Formula  Case  Method  Remark  Ir 4f7/2 core-electron binding energy (CEBE) from E_F on a scale anchored to one measured line [eV]  Iridium 4f7/2 core-electron binding energy shift (ΔCEBE) from the same level in the substrate [eV]
adsorbate-free Ir (111) facet  surface Ir atom (bonded to 9 Ir, and to Si of the adsorbate; 0.1 Å above the adsorbate-free surface's top heavy atom) beside reacted SiCl4 (split into Cl3Si (on Ir) and Cl (on Ir)), adsorbed at a surface density of 0.98 × 10¹⁴ per cm²  RPBE ΔSCF on r2SCAN+rVV10 geometries  its lab check passed, but had no case like this; other products may be lower  60.57  -0.24